| crystal | space group | theory | result |
|---|---|---|---|
| TiRuCN | R-3m, rhombohedral | r2SCAN+SOC | density of states within about 0.2 eV of the Fermi level 0.684 states/eV per atom |
| Au4Si | Im-3m | r2SCAN | energy of formation 0.0 eV/atom |